Simulation summary

CaAuBi (P6_3mc) was studied in r²SCAN+rVV10 (remark: metallic, and in good metals electrons carry most of the heat), where its bulk over shear modulus equals 2.22, its longitudinal sound speed equals 3.17 km/s, its transverse sound speed equals 1.68 km/s, its mean sound speed equals 1.88 km/s, its Debye temperature equals 190 K and its minimum lattice thermal conductivity equals 0.42 W/(m K).

ordered Hf0.4Zr0.6 (C2/c) was studied in r2SCAN, where its interband ε2 (3 eV) equals 18 and its interband ε2 (5 eV) equals 7.5.